Relaxed structures from a DFT study of interstitial C near the interface of nitrided SiO2 on 4H-SiC(11-20)

They can include metastable forms and reference structures, such as a clean host or a free molecule. Learned potentials proposed many of the starting structures, and made any amorphous part.

A periodic cell (C69H4N12O60Si107, charge +1, net moment 1 μB), relaxed in r2SCAN:
252
Lattice="10.6618 0 0 0 10.0772 0 0.2082 1.0451 27.3764" pbc="T T T"
C 0.367 4.781 0.149
Si 9.491 5.659 0.524
Si 2.706 0.042 0.608
C 2.865 1.961 0.567
Si 1.113 2.541 0.631
Si 8.023 0.396 0.709
Si 6.191 7.816 0.687
C 6.309 9.687 0.71
Si 6.302 2.839 0.773
N 1.305 4.356 0.845
Si 4.614 5.251 0.793
Si 0.883 7.824 0.776
N 7.89 2.152 0.885
N 6.228 4.587 0.913
N 4.631 7.001 0.906
N 9.885 7.295 0.871
N 1.03 9.576 0.871
C 0.087 2.099 2.129
Si 8.944 2.784 2.138
C 8.938 4.698 2.083
C 7.193 7.172 2.149
Si 0.092 0.204 2.197
Si 5.404 0.237 2.218
C 5.402 2.121 2.249
Si 3.649 2.688 2.226
Si 7.149 5.28 2.225
C 1.862 7.107 2.204
Si 3.665 7.709 2.216
Si 8.937 7.867 2.23
C 3.652 9.597 2.152
C 8.962 9.736 2.17
C 3.668 4.6 2.271
Si 1.961 5.25 2.32
Si 2.744 0.185 3.726
Si 8.086 0.268 3.75
C 2.728 2.087 3.731
C 8.108 2.168 3.736
Si 0.955 2.719 3.734
C 0.948 4.617 3.732
Si 9.835 5.296 3.702
C 9.835 7.191 3.744
Si 6.301 7.793 3.747
C 0.959 9.664 3.749
C 6.309 9.684 3.742
Si 6.31 2.756 3.773
C 6.322 4.647 3.784
Si 4.547 5.252 3.806
C 4.526 7.147 3.778
Si 0.965 7.776 3.767
Si 0.079 0.226 5.299
Si 5.414 0.228 5.288
C 0.077 2.12 5.274
C 5.41 2.123 5.29
Si 3.628 2.732 5.292
Si 8.969 2.762 5.291
C 3.624 4.622 5.304
C 8.973 4.652 5.259
Si 1.849 5.259 5.303
Si 7.197 5.278 5.311
C 1.853 7.153 5.289
C 7.189 7.17 5.279
Si 3.635 7.78 5.307
Si 8.961 7.799 5.3
C 3.633 9.668 5.274
C 8.962 9.688 5.279
C 2.738 2.119 6.825
C 8.072 2.134 6.822
Si 0.963 2.744 6.827
Si 6.293 2.754 6.834
C 0.96 4.633 6.824
C 6.297 4.642 6.832
Si 4.517 5.266 6.846
Si 9.851 5.276 6.821
C 4.519 7.161 6.837
C 9.851 7.169 6.824
Si 0.965 7.787 6.834
Si 6.295 7.792 6.827
C 0.965 9.675 6.832
C 6.295 9.68 6.819
Si 2.74 10.304 6.829
Si 8.072 10.316 6.829
C 0.07 2.125 8.358
C 5.399 2.13 8.357
Si 3.623 2.75 8.377
Si 8.956 2.752 8.373
C 3.624 4.638 8.37
C 8.957 4.641 8.355
Si 1.849 5.269 8.371
Si 7.182 5.275 8.373
C 1.854 7.163 8.357
C 7.186 7.168 8.352
Si 3.63 7.79 8.379
Si 8.961 7.792 8.367
C 3.626 9.679 8.365
C 8.96 9.681 8.361
Si 0.074 10.308 8.381
Si 5.404 10.313 8.361
C 2.727 2.128 9.915
C 8.059 2.131 9.908
Si 0.948 2.746 9.91
Si 6.282 2.757 9.9
C 0.953 4.636 9.898
C 6.289 4.646 9.902
Si 4.514 5.275 9.91
Si 9.839 5.269 9.906
C 4.524 7.171 9.912
C 9.853 7.164 9.892
Si 0.969 7.788 9.9
Si 6.3 7.795 9.896
C 0.961 9.677 9.924
C 6.293 9.682 9.883
Si 2.737 10.309 9.918
Si 8.069 10.313 9.906
C 5.395 2.143 11.425
C 10.716 2.123 11.441
C 8.937 4.636 11.447
C 3.632 4.652 11.44
Si 1.846 5.262 11.436
Si 7.164 5.281 11.447
C 1.862 7.168 11.418
C 7.19 7.177 11.421
Si 8.976 7.795 11.432
C 8.951 9.687 11.442
Si 5.41 10.318 11.418
Si 8.933 2.742 11.468
Si 3.606 2.76 11.464
Si 3.642 7.794 11.461
C 3.623 9.69 11.459
Si 10.728 10.303 11.48
C 2.676 2.141 13.039
C 8.029 2.123 13.041
Si 0.901 2.718 13.014
Si 6.261 2.768 12.987
C 0.941 4.621 12.978
C 6.277 4.657 13.021
Si 4.493 5.287 13.007
Si 9.854 5.279 12.964
C 4.563 7.169 13.027
C 9.898 7.166 12.959
Si 1.004 7.784 12.977
Si 6.328 7.794 12.984
C 6.301 9.689 12.952
Si 2.712 10.334 13.009
Si 8.076 10.295 13.013
C 0.958 9.672 13.075
N 2.022 7.102 14.24
N 10.583 2.001 14.323
N 5.23 2.139 14.258
N 3.501 4.622 14.314
N 7.333 7.134 14.279
N 9.015 9.576 14.344
Si 1.892 5.367 14.414
Si 8.944 7.815 14.441
Si 5.347 10.452 14.369
Si 9.001 2.762 14.543
Si 3.649 2.87 14.475
Si 7.248 5.376 14.476
Si 3.594 7.821 14.495
C 3.652 9.685 14.483
C 9.006 4.665 14.551
Si 10.602 10.325 14.559
H 3.146 10.045 15.389
O 6.339 10.097 15.577
O 0.929 5.15 15.729
O 9.656 7.11 15.748
H 8.419 2.262 15.808
O 6.457 4.928 15.813
Si 9.991 5.5 15.919
O 4.167 7.33 15.933
O 3.137 2.519 15.997
O 0.438 9.882 16.069
O 4.139 4.681 17.123
Si 5.724 5.044 17.232
Si 6.388 10.022 17.159
Si 3.313 3.324 17.415
O 9.556 5.061 17.413
Si 4.632 7.593 17.458
O 7.798 9.388 17.552
O 5.154 9.11 17.653
Si 0.52 9.959 17.7
O 6.378 1.422 17.757
O 5.832 6.555 17.777
O 0.387 1.432 18.103
O 1.872 3.581 18.073
O 1.937 9.4 18.234
O 6.385 3.995 18.259
O 4.188 2.508 18.518
O 3.429 7.329 18.506
O 10.076 9.141 18.574
Si 5.798 2.561 18.714
Si 0.917 2.653 18.996
Si 9.852 4.999 18.997
Si 8.518 9.29 18.984
Si 2.7 8.502 19.346
O 10.28 3.504 19.435
O 0.411 5.999 19.392
O 7.857 8.007 19.703
O 8.569 5.464 19.878
O 3.866 9.375 20.043
O 8.239 10.565 19.958
O 6.272 2.307 20.221
O 1.777 2.161 20.271
O 1.723 7.917 20.507
Si 8.359 6.855 20.696
Si 0.597 6.799 20.79
Si 7.169 1.183 20.962
O 9.805 7.386 21.241
Si 4.497 9.822 21.451
O 6.098 10.127 21.457
Si 2.32 1.856 21.741
O 3.742 1.114 21.833
O 7.304 6.643 21.895
O 0.964 5.796 22.022
O 8.013 1.954 22.123
O 1.171 0.958 22.466
O 4.124 8.636 22.492
O 2.575 3.196 22.628
O 9.594 4.166 22.657
O 6.887 4.209 22.811
Si 8.233 3.305 23.001
Si 6.657 5.788 23.11
Si 10.757 5.169 23.24
O 5.131 6.317 23.383
Si 4.747 7.867 23.756
O 6.132 8.614 24.057
Si 0.943 10.851 24.052
Si 2.266 3.383 24.2
O 10.079 6.304 24.159
O 1.131 4.514 24.297
O 10.035 10.811 24.362
O 7.461 6.018 24.496
O 8.465 2.86 24.558
O 1.73 9.552 24.57
O 1.634 2.027 24.822
O 8.668 8.339 24.754
Si 8.798 6.751 24.99
O 7.425 10.617 24.964
Si 8.789 1.389 25.141
O 3.566 3.725 25.099
O 3.793 8.07 25.064
Si 7.252 9.03 25.098
Si 2.72 9.072 25.743
Si 4.091 3.925 26.605
O 8.842 6.438 26.58
O 6.865 8.471 26.567
O 3.367 10.33 26.616
O 9.118 1.302 26.726
H 0.559 3.435 26.762
O 5.657 3.461 26.803
O 1.773 8.273 26.801
O 4.105 5.548 26.898
H 5.979 11.091 27.201

A periodic cell (C69H4N12O60Si107, charge +2), relaxed in r2SCAN:
252
Lattice="10.6618 0 0 0 10.0772 0 0.2082 1.0451 27.3764" pbc="T T T"
C 2.643 2.189 0.494
Si 2.621 0.202 0.576
Si 8.01 0.434 0.712
Si 0.891 3.011 0.651
Si 6.183 7.854 0.74
C 6.299 9.728 0.686
Si 6.245 2.904 0.774
Si 4.579 5.339 0.777
Si 0.958 7.875 0.755
N 0.992 9.634 0.826
N 7.856 2.211 0.875
N 0.93 4.737 0.931
N 6.211 4.656 0.888
Si 10.032 5.445 0.873
N 4.607 7.089 0.915
N 9.999 7.155 0.87
C 0.015 2.175 2.097
C 8.919 4.702 2.141
C 3.606 9.719 2.116
C 8.954 9.744 2.144
Si 0.07 0.271 2.158
Si 5.366 0.305 2.193
C 5.328 2.19 2.225
Si 3.556 2.799 2.197
Si 8.888 2.806 2.191
C 3.597 4.69 2.23
Si 7.142 5.334 2.211
C 1.869 7.215 2.231
C 7.195 7.215 2.169
Si 3.64 7.813 2.221
Si 8.958 7.848 2.193
Si 1.868 5.35 2.283
Si 2.712 0.266 3.713
Si 8.056 0.284 3.74
C 2.682 2.165 3.716
C 8.044 2.188 3.742
Si 0.916 2.8 3.731
C 9.825 7.231 3.743
C 0.927 9.741 3.73
C 6.274 9.736 3.721
Si 6.249 2.809 3.766
C 0.933 4.693 3.769
C 6.283 4.701 3.762
Si 4.499 5.322 3.782
Si 9.823 5.334 3.771
C 4.508 7.223 3.77
Si 6.287 7.845 3.753
Si 0.951 7.851 3.768
Si 0.05 0.281 5.287
Si 5.383 0.28 5.279
C 5.369 2.175 5.284
C 10.699 2.174 5.263
Si 3.59 2.795 5.284
Si 8.925 2.799 5.297
C 3.599 4.684 5.295
C 8.929 4.689 5.282
Si 1.823 5.318 5.315
Si 7.155 5.325 5.305
C 1.832 7.215 5.291
C 7.167 7.218 5.281
Si 3.611 7.841 5.303
Si 8.939 7.843 5.297
C 3.603 9.729 5.26
C 8.935 9.729 5.273
Si 2.713 0.277 6.821
Si 8.045 0.279 6.827
C 2.706 2.171 6.817
C 8.039 2.173 6.825
Si 0.931 2.796 6.826
Si 6.259 2.798 6.832
C 0.933 4.682 6.833
C 6.266 4.686 6.829
Si 4.489 5.316 6.841
Si 9.823 5.318 6.836
C 4.495 7.211 6.831
C 9.827 7.211 6.821
Si 0.941 7.836 6.834
Si 6.271 7.837 6.827
C 0.937 9.724 6.823
C 6.267 9.725 6.811
C 5.372 2.17 8.355
C 10.705 2.165 8.356
Si 3.595 2.793 8.374
Si 8.927 2.791 8.377
C 3.599 4.681 8.366
C 8.931 4.679 8.362
Si 1.822 5.311 8.376
Si 7.155 5.315 8.372
C 1.831 7.206 8.357
C 7.163 7.207 8.351
Si 3.607 7.833 8.376
Si 8.938 7.831 8.367
C 3.601 9.722 8.358
C 8.936 9.719 8.358
Si 10.712 10.349 8.378
Si 5.379 10.353 8.357
C 2.705 2.163 9.913
C 8.036 2.163 9.911
Si 0.924 2.783 9.913
Si 6.257 2.792 9.9
C 0.931 4.67 9.902
C 6.266 4.679 9.901
Si 4.49 5.31 9.908
Si 9.815 5.303 9.911
C 4.502 7.206 9.906
C 9.832 7.198 9.892
Si 0.948 7.824 9.902
Si 6.28 7.83 9.896
C 0.939 9.713 9.922
C 6.271 9.717 9.881
Si 2.716 10.345 9.916
Si 8.049 10.347 9.908
C 5.375 2.171 11.425
C 10.698 2.152 11.444
C 3.612 4.68 11.439
C 8.918 4.664 11.448
Si 1.825 5.291 11.441
Si 7.143 5.31 11.447
C 1.843 7.197 11.419
C 7.172 7.205 11.42
Si 8.959 7.824 11.437
C 8.935 9.714 11.444
Si 5.393 10.348 11.422
Si 3.585 2.789 11.464
Si 8.912 2.77 11.472
Si 3.625 7.823 11.458
C 3.605 9.719 11.458
Si 10.713 10.332 11.484
C 8.015 2.144 13.043
C 2.662 2.163 13.04
Si 0.885 2.741 13.021
Si 6.245 2.789 12.989
C 0.927 4.645 12.982
C 6.26 4.68 13.019
Si 4.475 5.309 13.007
Si 9.838 5.302 12.965
C 4.547 7.191 13.016
C 9.882 7.19 12.964
Si 0.99 7.808 12.984
Si 6.313 7.817 12.986
C 6.288 9.711 12.955
Si 8.065 10.317 13.021
Si 2.701 10.356 13.014
C 0.946 9.695 13.078
N 2.009 7.121 14.244
N 10.57 2.017 14.33
N 5.222 2.155 14.262
N 3.487 4.64 14.319
N 7.317 7.152 14.281
Si 1.877 5.386 14.423
N 9.007 9.593 14.354
Si 5.343 10.469 14.382
Si 8.985 2.78 14.545
Si 3.639 2.886 14.475
C 8.992 4.681 14.542
Si 7.235 5.391 14.473
Si 3.586 7.835 14.487
Si 8.929 7.829 14.454
C 3.644 9.701 14.489
Si 10.598 10.341 14.571
H 3.136 10.057 15.396
O 6.342 10.104 15.587
O 0.913 5.163 15.738
H 8.401 2.284 15.81
O 6.462 4.92 15.811
O 9.634 7.112 15.761
Si 9.971 5.499 15.917
O 4.192 7.307 15.898
O 3.136 2.512 15.992
O 0.454 9.883 16.076
O 4.162 4.652 17.141
Si 5.745 5.022 17.238
Si 6.397 9.97 17.166
Si 3.347 3.287 17.418
O 9.518 5.008 17.395
Si 4.639 7.565 17.427
O 5.125 9.094 17.633
O 7.757 9.234 17.576
Si 0.538 9.931 17.71
O 6.458 1.359 17.794
O 5.841 6.538 17.777
O 0.376 1.397 18.136
O 1.915 3.531 18.099
O 6.42 3.962 18.25
O 1.966 9.416 18.278
O 3.416 7.293 18.449
O 4.242 2.45 18.492
O 10.089 9.074 18.544
Si 5.849 2.522 18.705
Si 0.953 2.608 19.011
Si 9.868 4.962 18.966
Si 8.534 9.196 18.982
O 0.417 6.01 19.269
Si 2.751 8.465 19.331
O 10.34 3.495 19.456
O 7.919 7.951 19.819
O 8.62 5.408 19.913
O 8.269 10.511 19.901
O 3.957 9.227 20.092
O 6.317 2.276 20.224
O 1.824 2.081 20.274
O 1.783 7.865 20.492
Si 0.676 6.726 20.693
Si 8.452 6.778 20.771
Si 7.217 1.125 20.916
O 9.922 7.287 21.268
Si 4.588 9.696 21.49
O 6.166 10.083 21.459
Si 2.369 1.757 21.735
O 1.1 5.611 21.819
O 3.741 0.933 21.884
O 8.105 1.848 22.078
O 7.508 6.516 22.067
O 1.172 0.946 22.495
O 2.683 3.1 22.609
O 9.698 4.045 22.6
O 4.406 8.502 22.577
O 7.023 4.081 22.931
Si 8.364 3.158 22.972
Si 0.237 5.051 23.051
Si 6.854 5.654 23.275
O 5.349 6.194 23.613
O 10.263 6.282 23.907
Si 5.027 7.795 23.876
O 6.537 8.332 24.099
Si 1.105 10.779 24.084
Si 2.359 3.333 24.166
O 1.2 4.46 24.21
O 8.68 2.652 24.5
O 2.058 9.557 24.49
O 10.246 10.558 24.54
O 7.768 5.763 24.674
O 1.682 2.025 24.845
Si 9.149 6.481 24.991
O 7.685 10.353 25.018
O 3.616 3.778 25.057
Si 8.974 1.217 25.182
O 4.126 8.202 25.184
O 8.962 8.024 25.294
Si 7.505 8.787 25.275
H 10.003 3.781 25.799
Si 2.944 9.158 25.778
O 9.883 5.677 26.536
Si 4.029 4.048 26.59
C 10.406 4.414 26.582
O 3.425 10.503 26.623
O 6.912 8.353 26.689
O 9.183 1.366 26.773
O 5.574 3.522 26.824
O 4.096 5.671 26.844
O 1.919 8.387 26.786
H 5.961 11.108 27.171

A periodic cell (C69H4N12O60Si107), relaxed in r2SCAN:
252
Lattice="10.6618 0 0 0 10.0772 0 0.2082 1.0451 27.3764" pbc="T T T"
C 0.407 4.075 0.258
Si 0.945 2.343 0.44
C 2.803 1.998 0.541
Si 2.703 0.063 0.615
Si 9.805 5.415 0.589
Si 8.021 0.385 0.722
Si 6.208 7.81 0.69
C 6.309 9.683 0.713
Si 6.291 2.844 0.769
Si 4.607 5.265 0.789
Si 0.91 7.796 0.811
N 7.876 2.141 0.891
N 6.226 4.593 0.9
N 4.637 7.017 0.91
N 9.947 7.203 0.874
N 1.047 9.558 0.897
N 0.92 5.043 0.955
C 0.061 2.074 2.116
C 8.936 4.671 2.131
C 7.205 7.164 2.146
Si 0.087 0.187 2.202
Si 5.405 0.255 2.213
C 5.373 2.137 2.239
Si 3.601 2.712 2.194
Si 8.934 2.776 2.151
C 3.636 4.617 2.248
Si 7.175 5.276 2.205
Si 3.685 7.744 2.232
Si 8.973 7.808 2.176
C 3.664 9.628 2.156
C 8.965 9.7 2.164
Si 1.943 5.341 2.317
C 1.915 7.187 2.275
Si 2.741 0.201 3.72
Si 8.089 0.25 3.739
C 2.718 2.1 3.721
C 8.091 2.15 3.741
Si 0.948 2.737 3.693
C 0.955 4.634 3.739
Si 9.834 5.288 3.708
C 9.847 7.186 3.747
Si 6.318 7.79 3.735
C 6.31 9.684 3.739
Si 6.297 2.759 3.76
C 6.314 4.65 3.772
Si 4.539 5.256 3.787
C 4.544 7.155 3.784
Si 0.975 7.797 3.783
C 0.958 9.678 3.768
Si 0.077 0.24 5.295
Si 5.415 0.231 5.278
C 0.074 2.133 5.26
C 5.403 2.126 5.286
Si 3.621 2.739 5.275
Si 8.962 2.761 5.281
C 3.623 4.629 5.3
C 8.968 4.65 5.271
Si 1.845 5.262 5.297
Si 7.193 5.277 5.295
C 1.859 7.159 5.306
C 7.197 7.171 5.279
Si 3.64 7.785 5.302
Si 8.97 7.796 5.287
C 3.634 9.674 5.273
C 8.965 9.686 5.282
C 2.735 2.125 6.819
C 8.069 2.134 6.824
Si 0.959 2.75 6.812
Si 6.291 2.755 6.823
C 0.959 4.637 6.827
C 6.295 4.644 6.83
Si 4.517 5.269 6.834
Si 9.849 5.276 6.818
C 4.524 7.165 6.838
C 9.854 7.17 6.826
Si 0.967 7.791 6.834
Si 6.3 7.793 6.817
C 0.965 9.681 6.835
C 6.296 9.681 6.817
Si 2.74 10.309 6.82
Si 8.073 10.316 6.82
C 0.069 2.128 8.355
C 5.399 2.132 8.355
Si 3.622 2.752 8.365
Si 8.954 2.754 8.366
C 3.624 4.641 8.367
C 8.957 4.643 8.359
Si 1.848 5.272 8.364
Si 7.183 5.277 8.364
C 1.857 7.167 8.363
C 7.188 7.17 8.351
Si 3.633 7.793 8.372
Si 8.964 7.793 8.359
C 3.627 9.682 8.364
C 8.961 9.682 8.361
Si 0.075 10.312 8.375
Si 5.405 10.315 8.352
C 2.728 2.13 9.913
C 8.059 2.132 9.908
Si 0.948 2.748 9.902
Si 6.282 2.759 9.891
C 0.955 4.638 9.898
C 6.29 4.647 9.9
Si 4.515 5.276 9.901
Si 9.84 5.27 9.901
C 4.527 7.173 9.91
C 9.855 7.166 9.892
Si 0.972 7.79 9.897
Si 6.303 7.796 9.888
C 0.963 9.679 9.925
C 6.294 9.684 9.882
Si 2.739 10.311 9.911
Si 8.072 10.314 9.9
C 5.397 2.144 11.423
C 10.719 2.125 11.439
C 8.939 4.637 11.447
C 3.634 4.653 11.438
Si 1.848 5.263 11.431
Si 7.166 5.282 11.44
C 1.865 7.17 11.419
C 7.193 7.178 11.419
Si 8.98 7.795 11.427
C 8.954 9.687 11.441
Si 5.413 10.319 11.413
Si 8.934 2.743 11.462
Si 3.607 2.761 11.456
Si 3.646 7.795 11.454
C 3.626 9.692 11.457
Si 10.732 10.305 11.475
C 2.679 2.141 13.038
C 8.032 2.123 13.04
Si 0.904 2.718 13.009
Si 6.264 2.768 12.981
C 0.944 4.622 12.977
C 6.28 4.657 13.018
Si 4.496 5.287 13
Si 9.857 5.28 12.96
C 4.567 7.169 13.023
C 9.902 7.167 12.959
Si 1.009 7.785 12.974
Si 6.333 7.794 12.978
C 6.305 9.689 12.951
Si 2.717 10.334 13.005
Si 8.082 10.295 13.009
C 0.963 9.673 13.075
N 2.026 7.103 14.24
N 10.587 2.001 14.323
N 5.235 2.139 14.257
N 3.505 4.623 14.313
N 7.336 7.135 14.278
N 9.02 9.576 14.345
Si 1.895 5.368 14.411
Si 8.949 7.815 14.437
Si 5.355 10.453 14.368
Si 9.004 2.762 14.538
Si 3.653 2.871 14.47
C 9.01 4.665 14.549
Si 7.252 5.376 14.469
Si 3.599 7.82 14.487
C 3.659 9.685 14.482
Si 10.608 10.324 14.557
H 3.151 10.043 15.388
O 6.35 10.104 15.58
O 0.932 5.151 15.729
O 9.658 7.11 15.748
H 8.423 2.265 15.805
O 6.464 4.928 15.809
Si 9.994 5.499 15.918
O 4.177 7.325 15.923
O 3.147 2.52 15.997
O 0.446 9.881 16.07
O 4.149 4.683 17.125
Si 5.734 5.046 17.229
Si 6.395 10.02 17.161
Si 3.325 3.323 17.413
O 9.561 5.062 17.413
Si 4.639 7.594 17.447
O 5.152 9.113 17.641
O 7.794 9.372 17.572
Si 0.53 9.961 17.702
O 6.392 1.42 17.763
O 5.841 6.559 17.771
O 0.393 1.437 18.096
O 1.886 3.579 18.075
O 1.947 9.408 18.245
O 6.397 3.996 18.254
O 4.204 2.509 18.515
O 3.434 7.33 18.491
O 10.082 9.146 18.573
Si 5.814 2.564 18.716
Si 0.93 2.651 18.997
Si 9.868 5.006 18.998
Si 8.527 9.291 19.001
Si 2.721 8.502 19.346
O 10.296 3.51 19.434
O 0.433 6.004 19.375
O 7.878 8.016 19.743
O 8.594 5.478 19.887
O 3.898 9.357 20.045
O 8.258 10.581 19.958
O 6.291 2.317 20.222
O 1.79 2.142 20.261
O 1.755 7.907 20.507
Si 8.394 6.86 20.73
Si 0.632 6.786 20.785
Si 7.189 1.197 20.97
O 9.851 7.39 21.238
O 6.123 10.133 21.45
Si 4.526 9.808 21.459
Si 2.339 1.842 21.735
O 3.762 1.1 21.822
O 7.369 6.641 21.947
O 1.002 5.761 21.992
O 8.028 1.971 22.127
O 1.199 0.931 22.456
O 4.18 8.619 22.5
O 2.6 3.197 22.593
O 9.621 4.162 22.648
O 6.929 4.227 22.87
Si 8.267 3.309 23.026
Si 10.789 5.164 23.229
Si 6.735 5.808 23.193
O 5.201 6.323 23.443
Si 4.812 7.879 23.785
O 6.213 8.61 24.037
O 10.137 6.338 24.101
Si 0.995 10.83 24.051
Si 2.31 3.382 24.175
O 1.144 4.482 24.283
O 10.091 10.826 24.379
O 8.514 2.852 24.571
O 7.561 6.035 24.564
O 1.772 9.529 24.575
O 1.73 2.001 24.775
O 8.741 8.351 24.785
O 7.468 10.609 24.934
O 3.594 3.759 25.072
Si 8.921 6.767 25.051
O 3.867 8.117 25.086
Si 7.315 9.021 25.108
Si 8.827 1.377 25.154
Si 2.767 9.093 25.772
Si 4.066 3.945 26.606
O 9.097 6.456 26.606
O 6.886 8.469 26.564
O 3.392 10.378 26.613
O 9.109 1.266 26.737
H 0.5 2.615 26.767
O 5.631 3.468 26.805
O 1.851 8.294 26.835
O 4.092 5.569 26.889
H 5.981 11.087 27.201
